Calculated properties

| Crystal | Space group | System | Method | Remark | Result | expt. |
|---|---|---|---|---|---|---|
| C4LuMn4Sc | F222, No. 22 | +1.2% equibiaxial strain in (001) | r²SCAN | - | cell volume per atom 10.9 Å³/atom | - |
| GaKS4Si | C2, No. 5 | - | PBEsol | - | relative energy taking the I-4 atomic ordering with 100% unlike-species pairs as zero 30.01 meV per atom; hole effective mass (harmonic mean over directions) 2.440 m₀ | - |
| Hf2N2Se | P63/mmc, No. 194 | -1.6% equibiaxial strain in (0001) | MS0 | - | CBM effective mass 0.41 m₀ | - |
| Au5Al | Pmmn | - | MACE-MPA-0 (machine-learned potential) | - | lowest ω_opt(Γ) (< 0 if imaginary) 34.26 1/cm | - |
| NbPdSi | Pnma | +1% biaxial strain in the (001) plane | HSE06 | - | calculated band-gap energy 0.00 eV | - |
| Ag3NbO4 | I-42m, No. 121 | - | PBEsol | doubtful: the gap is so narrow that the bands may be inverted | CBM effective mass 0.52 m₀ | - |
| Al5Pt3 | Cmmm, No. 65 | - | PBEsol | - | DOS within ~0.2 eV of EF 0.259 states/eV per atom; shear modulus (VRH average) 54.37 GPa; Young's modulus (Voigt–Reuss–Hill average) 147.2 GPa; Poisson's ratio (Voigt–Reuss–Hill average) 0.353; longitudinal sound velocity vl (polycrystalline) 4.823 km/s; polycrystalline transverse sound velocity 2.297 km/s | - |
| C2MoN2Nb3 | P3m1, No. 156 | - | SCAN | - | DOS within ~0.2 eV of EF 0.266 states/eV per atom | - |
| Ga2Si2Se7 | C2/m | - | r²SCAN | - | shear modulus (VRH average) 19.88 GPa; Young's modulus (Voigt–Reuss–Hill average) 51.83 GPa; Poisson's ratio (Voigt–Reuss–Hill average) 0.303; longitudinal sound velocity vl (polycrystalline) 4.002 km/s; polycrystalline transverse sound velocity 2.126 km/s | - |
| InLa2Ni2 | P4/mbm, No. 127 | - | LDA | - | DOS within ~0.2 eV of EF 0.640 states/eV per atom | - |
| Cd5Mg2Te7 | R3m, No. 160 | +2.25% equibiaxial strain in (0001) | HSE06 | - | calculated lowest direct band-gap energy E_dir 1.647 eV; elastic strain energy 7.218 meV per atom; direction-averaged in-plane stress σip (positive for tension) 1.543 GPa | - |
| In | I4/mmm, No. 139 | - | PBEsol | - | DOS within ~0.2 eV of EF 0.452 states/eV per atom; average Fermi velocity 15.01 10⁵ m/s; C11 42.45 GPa; C12 47.44 GPa; C13 43.16 GPa; C33 43.86 GPa | C11 44.5 GPa (single crystal, 293 K), C12 40 GPa (single crystal), C13 41.51 GPa (bct, single crystal, 300 K), C33 44.6 GPa (tetragonal, In type) |
| Mo3Nb7 | C2/m, No. 12 | - | HSE06 | - | DOS within ~0.2 eV of EF 0.756 states/eV per atom | - |
| Pb2Se3Te2Zn3 | R3m, No. 160 | at p = 1 GPa | GW (G0W0@r2SCAN) | - | calculated band-gap energy 0.89 eV | - |
| L12 Al3Ti | - | - | rSCAN | - | DOS within ~0.2 eV of EF 0.550 states/eV per atom; average Fermi velocity 5.417 10⁵ m/s | - |
| Ge4Si5C3 | Cm | at 4 GPa | HSE06 | - | DOS within ~0.4 eV of EF 0.200 states/eV per atom | - |
| Ag5Lu | C2/m, No. 12 | - | PBEsol | - | ΔHf -0.14 eV/atom | - |
| AlPd2Sn | P21/c, No. 14 | - | PET-MAD-S 1.6 (machine-learned potential) | - | cell volume per atom 17.4 Å³/atom | - |
| Al2CaS4 | I422, No. 97 | -1.6% uniaxial deformation along [100] | PBEsol | - | elastic strain energy 0.850 meV per atom; stress along the uniaxial loading direction (positive for tension) -0.771 GPa | - |
| B2 NiAl | Pm-3m | - | r2SCAN-L | doubtful: it includes the strain energy of another functional's geometry | ΔHf -0.66 eV/atom | formation enthalpy -117 kJ/mol |
| CdO6Sr2U | Fm-3m, No. 225 | - | mBJ | doubtful | hole effective mass (harmonic mean over directions) 1.220 m₀ | - |
| F7PSi | P-1, No. 2 | - | rVV10 | - | shear modulus (VRH average) 6.02 GPa; Young's modulus (Voigt–Reuss–Hill average) 15.19 GPa; Poisson's ratio (Voigt–Reuss–Hill average) 0.261 | - |
| Cr8Ir | I4/mmm, No. 139 | -3% uniaxial deformation along [001] | r²SCAN | - | cell volume per atom 11.5 Å³/atom | - |
| C2La3Sn | I4/mmm, No. 139 | - | HSE06 | doubtful: it includes the strain energy of another functional's geometry | ΔHf -0.17 eV/atom | - |
| MgPb3S2SeTe | I4mm, No. 107 | +1.6% uniaxial deformation along [110] | r²SCAN | - | strong optical absorption onset E_onset at 10 μm⁻¹ 1.793 eV; 589 nm reflectivity 43.32 %; n at 589 nm 4.579; absorption index k at 589 nm 1.091; n at 193 nm 1.332; absorption index k at 193 nm 1.865 | - |
| Cd4Ge3N8Si | P-4, No. 81 | - | PBEsol | - | hole effective mass (harmonic mean over directions) 1.113 m₀ | - |
| Ti4WIn3 | P4/mmm | - | MACE-MPA-0 (machine-learned potential) | - | lowest ω_opt(Γ) (< 0 if imaginary) 63.49 1/cm | - |
| Al4Co2Cu | I4/mmm, No. 139 | - | PBEsol | - | bulk modulus 114 GPa | - |
| Ca2MgO6Rh | R-3, No. 148 | lattice fixed to that of Sr2MgRhO6 | PBEsol | - | DOS within ~0.2 eV of EF 0.425 states/eV per atom; DOS spin polarization near EF 0.83 %; maximum atom-resolved spin moment 1.178 Bohr magnetons | - |
| AgCuNi2Sn4 | P-3m1, No. 164 | - | r²SCAN | - | bulk modulus 99 GPa | - |
| TeZr | P-6m2, No. 187 | +1.5% uniaxial deformation along [1-100] | HSE06 | doubtful: the average over energy may be far from the value at the Fermi level itself, and can even change the other way | DOS within ~0.2 eV of EF 0.105 states/eV per atom | - |
| Hg3Mg3Se4Te2 | P3m1, No. 156 | - | PET-OMAD-S+D3(BJ) (machine-learned potential) | without LO-TO splitting | highest phonon wavenumber at q = 0 (without LO–TO splitting) 312 1/cm | - |